First-principles data

| Crystal | Space group | Method | Result | experiment |
|---|---|---|---|---|
| aluminium diboride | No. 191 | DFT-r2SCAN | mass per unit volume 3.19 g/cc; ΔE vs. competing phases 18 meV atom⁻¹; cohesive energy per atom 5.36 eV/atom; DOS(EF) 0.12 per eV per atom | density = 3.19 g/cm³ (298 K) |
| LaMoO4 | C2/c | DFT-r2SCAN | mass per unit volume 6.01 g/cc; ΔE vs. competing phases 33 meV atom⁻¹; cohesive energy per atom 6.37 eV/atom | - |
| scandium vanadium oxide Sc7V9O24 | No. 1 | r²SCAN+rVV10 | mass per unit volume 4.41 g/cc; ΔE vs. competing phases 32 meV atom⁻¹; cohesive energy per atom 6.76 eV/atom | - |
| WMnLaCaO6 | No. 7 | r²SCAN+U | mass per unit volume 6.72 g/cc | - |
| Mg-Au-Bi compound Mg5Au4Bi | No. 123 | DFT-r2SCAN | mass per unit volume 9.60 g/cc; ΔE vs. competing phases 39 meV atom⁻¹; cohesive energy per atom 2.96 eV/atom; DOS(EF) 0.31 per eV per atom | - |
| beta-trigermanium tetranitride | - | DFT-PBEsol | mass per unit volume 5.25 g/cc; ΔE vs. competing phases -150 meV atom⁻¹ | Ge3N4 (phase not stated): density = 5.2 g/cm³ |
| thallium nickel fluoride Tl2Ni3F8 | No. 166 | r²SCAN+U | mass per unit volume 5.81 g/cc; ΔE vs. competing phases 45 meV atom⁻¹ | - |
| Sc2GeAs | No. 63 | r²SCAN+rVV10 | mass per unit volume 5.00 g/cc; ΔE vs. competing phases 13 meV atom⁻¹; cohesive energy per atom 5.14 eV/atom; DOS(EF) 0.31 per eV per atom | - |
| niobium vanadium oxide NbV3O8 | No. 51 | r²SCAN+U | mass per unit volume 4.92 g/cc; ΔE vs. competing phases 5 meV atom⁻¹ | - |
| Nb8Re | I4/mmm | DFT-r2SCAN | mass per unit volume 9.76 g/cc; ΔE vs. competing phases 11 meV atom⁻¹; cohesive energy per atom 6.61 eV/atom; DOS(EF) 1.14 per eV per atom | - |
| Lu6TeO12 | No. 148 | DFT-r2SCAN | mass per unit volume 9.24 g/cc; ΔE vs. competing phases -37 meV atom⁻¹; cohesive energy per atom 6.61 eV/atom | - |
| CuBr2O6 | No. 4 | r²SCAN+U | mass per unit volume 4.13 g/cc; ΔE vs. competing phases 123 meV atom⁻¹ | - |